| Compound | Method | Remark | Cl–V pair migration energy along [11̄00] (Ru sites) [eV] | Cl–V pair migration energy along [112̄3̄] (Ru sites) [eV] | Migration energy of the Cl interstitial or interstitialcy along [11̄00] [eV] | Migration energy of the Cl interstitial or interstitialcy along [112̄3̄] [eV] |
|---|---|---|---|---|---|---|
| grain-boundary diffusion of Cl along the (112̄2)[11̄00] symmetric tilt boundary of hcp Ru | RPBE | the same calculation in r2SCAN missed its lab check | 2.76 | 2.04 | 1.93 | 1.28 |